Within r2SCAN, Ag substituting for Sr in Sr2Cu3O5 [Cmmm] (1 in 8) is found to have a substitution energy of 6.34 eV.
the monoclinic ZnLa<sub>2</sub>Si (010) surface [P2<sub>1</sub>/m] (t<sub>film</sub> = 10.3 Å) was studied in MACE-MPA-0 (machine-learned potential), where its surface energy equals 0.85 J/m².
the tetragonal Al<sub>3</sub>Pt<sub>2</sub>Rh (110) surface [P4/mmm] (t<sub>film</sub> = 4.1 Å) was studied in HSE06, where its calculated band gap equals 0.00 eV.
Within PBEsol, Ag2ZnAsSe2S2 [C2] is found to have an energy of formation of -0.16 eV per atom.
Within r2SCAN, the tetragonal TcCsO<sub>4</sub> (001) surface (t<sub>film</sub> = 3.5 Å) is found to have a surface energy of 0.15 J/m².
rhombohedral CuCs<sub>5</sub>Sb<sub>2</sub> [R-3m] was studied in LDA, where its calculated smallest direct gap equals 1.016 eV.
H_i^{0} in tetragonal Cs2ZnF5 [P4/mmm] (32-atom cell, from the pure elements) was studied in r²SCAN+SOC, where its defect formation energy equals -3.13 eV.
the tetragonal BiPd<sub>7</sub>Te<sub>2</sub> (100) surface [I4/mmm] (t<sub>film</sub> = 8.7 Å) was studied in HSE06, where its density of states within about 0.2 eV of the Fermi level equals 0.360 states/eV per atom.
the cubic RuCs<sub>2</sub>Cl<sub>6</sub> (110) surface [Fm-3m] (t<sub>film</sub> = 7.2 Å) was studied in PBEsol, where its work function equals 5.61 eV.
YOBr [P4/nmm] was studied in r2SCAN, where its onset of strong absorption (10 per μm) equals 5.801 eV, its reflectance at 589 nm equals 11.96 %, its refractive index at 589 nm equals 2.057, its extinction coefficient at 589 nm equals 0.000, its refractive index at 193 nm equals 3.157 and its extinction coefficient at 193 nm equals 0.852.
A neutral native Se interstitial in tetragonal La<sub>5</sub>GeSe<sub>4</sub> [I4/m] (30-atom simulation cell, with respect to the elemental phases) was studied in PBEsol, where its defect formation energy equals 0.66 eV.
A neutral missing O atom in monoclinic BiCsO<sub>2</sub> [C2/c] (32-atom simulation cell, with respect to the elemental phases) was studied in r2SCAN, where its defect formation energy equals 3.29 eV.
Mn substituting for Ti in Ti2In [I4/mmm] (1 in 18) was studied in r2SCAN, where its density of states within about 0.4 eV of the Fermi level equals 0.831 states/eV per atom.
Within r2SCAN, tetragonal Al<sub>3</sub>IrLa [I4mm] is found to have an energy of formation of -0.75 eV per atom.
Within r2SCAN, a vanadium-for-Ti substitution in hexagonal TiS [P-6m2] (1/18 substitution) is found to have a density of states within about 0.4 eV of the Fermi level of 0.314 states/eV per atom.
the orthorhombic CoHfGe (001) surface [Pnma] (t<sub>film</sub> = 3.6 Å) was studied in LDA, where its work function equals 3.95 eV.
Within WC, a Ga-for-Ta substitution in cubic TaKO<sub>3</sub> (1/8 substitution) (remark: doubtful: the moment doesn't fit the electron count, so bands are partly filled on this k-mesh) is found to have a net spin moment of the cell of 1.344 μB and a largest spin moment on one atom of 0.112 μB.
A sheet of MgTe [R-3m] (2 layers) was studied in r²SCAN+D3(BJ), where its ionization potential equals 6.02 eV.
A Si-for-As substitution in tetragonal Ir<sub>4</sub>La<sub>2</sub>AsP<sub>3</sub> [P-4m2] (1/4 substitution) was studied in vdW-DF, where its density of states within about 0.4 eV of the Fermi level equals 0.482 states/eV per atom.
Within r2SCAN, tetragonal AlAu<sub>8</sub> [I4/mmm] is found to have a bulk modulus of 153 GPa.
Te substituting for Br in Cs2AgBiBr6 [I4/mmm] (1 in 18) was studied in LAK, where its net spin moment of the cell equals 1 μB and its largest spin moment on one atom equals 0.458 μB.
orthorhombic Co<sub>4</sub>Rh<sub>7</sub>RuMo<sub>4</sub> [Fmm2] was studied in PBEsol, where its density of states within about 0.4 eV of the Fermi level equals 0.996 states/eV per atom, its shear modulus (Hill average) equals 162.5 GPa, its Young's modulus (Hill average) equals 412.6 GPa, its highest zone-centre vibration of the computed cell equals 263.5 cm⁻¹, its energy of mixing from MoRu2Co and MoRh2Co in the Pmm2 structure equals -1.723 meV/atom and its Poisson's ratio (Hill average) equals 0.270.
tetragonal ZnAuPtPd [I4/mmm] was studied in r2SCAN, where its density of states within about 0.4 eV of the Fermi level equals 0.327 states/eV per atom and its energy of mixing from Pd2AuZn and Pt2AuZn in the P4/mmm structure equals -6.996 meV/atom.
A Ru-for-Ti substitution in perovskite TiYO<sub>3</sub> [Pnma] (1/8 substitution) was studied in HSE12s, where its calculated gap between filled and empty levels equals 1.383 eV, its net spin moment of the cell equals 6 μB and its largest spin moment on one atom equals 0.754 μB.
The (11-20) surface of MgPbSe2 [R3m] (10.0 Å film) was studied in r²SCAN+rVV10, where its electron affinity equals 3.01 eV.
Br substituting for S (next to 2 Cu and 2 Ge) in Cu2GeS3 [Imm2] (1 in 15) was studied in HSE06, where its density of states within about 0.4 eV of the Fermi level equals 0.101 states/eV per atom.
monoclinic ZnCd<sub>2</sub>MgO<sub>4</sub> [C2/m] was studied in MACE-MPA-0 (machine-learned potential), where its energy of formation equals -1.60 eV per atom.
Within r2SCAN, a Cr-for-Mg substitution in rock-salt MgO (1/27 substitution) is found to have a net spin moment of the cell of 4 μB and a largest spin moment on one atom of 3.320 μB.
Within r2SCAN, a Mg-for-vanadium substitution in alpha-V<sub>2</sub>O<sub>5</sub> (doped with 25% magnesium) is found to have a mean distance from the doped site to its 5 nearest neighbours of 2.106 Å and a change in volume per atom of 8.208 %.
cubic AlFe<sub>2</sub>Ti [Fm-3m] was studied in PBEsol, where its density of states within about 0.4 eV of the Fermi level equals 0.942 states/eV per atom, its spin polarisation near the Fermi level equals -49.84 % and its largest spin moment on one atom equals 0.577 μB.
A (100)-oriented slab of Ru<sub>2</sub>YGeSi (~8 Å thick, outermost Ru replaced by Fe) was studied in HSE06, where its net moment equals 0.45 μB per atom.
Within r2SCAN, the cubic Cu<sub>2</sub>YLa (110) surface [Fm-3m] (t<sub>film</sub> = 7.5 Å) is found to have a mean distance to the nearest neighbour of 2.923 Å, a distance between the film's outermost nuclei of 5.237 Å and a shortest distance between two atoms of 2.830 Å.